First-principles data

When Ca2AgGa [P4/mmm] is calculated with HSEsol, the average volume per atom is 24 Å^3/atom.

We ran DFT-PBEsol on La$_{3}$YS$_{6}$ [P3m1, no. 156] (biaxial ε$_{∥}$ = -0.5%, (11$\bar{2}$0) plane) and found that its total energy per atom referenced to zero strain is 0.248 meV per atom and its mean biaxial stress (tension positive) is -0.324 GPa.

We ran mBEEF on Bi$_{2}$Si$_{2}$O$_{7}$ [C2/m, no. 12] and found that its electron effective mass is 0.78 m0.

When Sb$_{2}$Ga$_{2}$PAs$_{3}$ [Pmm2, no. 25] is calculated with DFT (LDA), the density of states N(E) averaged over approximately E$_{F}$ ± 0.2 eV is 0.485 states/eV per atom.